First-principles data

## AlB2-type ZrB2 [P6/mmm], +0.5% biaxial strain in the (10-10) plane
DFT-r2SCAN results
remark: without LO-TO splitting
maximum zone-center phonon frequency (no LO-TO splitting): 775 cm⁻¹

## TiCuB [Cmcm], -2.25% biaxial strain in the (001) plane, other dimensions held
DFT-r2SCAN results
remark: without LO-TO splitting
maximum zone-center phonon frequency (no LO-TO splitting): 878 cm⁻¹

## orthorhombic VIr, -1.5% uniaxial strain along [100], other dimensions held
SG4 results
remark: without LO-TO splitting
maximum zone-center phonon frequency (no LO-TO splitting): 358 cm⁻¹

## Sc4As3Sb [Cmmm]
DFT-r2SCAN results
remark: without LO-TO splitting
maximum zone-center phonon frequency (no LO-TO splitting): 290 cm⁻¹

## PbFCl-type YSF
DFT-PBEsol results
remark: without LO-TO splitting
maximum zone-center phonon frequency (no LO-TO splitting): 358 cm⁻¹

## Hf₃CN₂ [P-62m]
PET-OMAD-S (machine-learned potential) results
remark: without LO-TO splitting
maximum zone-center phonon frequency (no LO-TO splitting): 552 cm⁻¹

## InGa₃N₃As [Cm], +3% biaxial strain in the (010) plane
PET-OMat-S (machine-learned potential) results
remark: without LO-TO splitting
maximum zone-center phonon frequency (no LO-TO splitting): 537 cm⁻¹

## Mg2Pd2Sn [Immm]
DFT-HSE06 results
remark: without LO-TO splitting
maximum zone-center phonon frequency (no LO-TO splitting): 290 cm⁻¹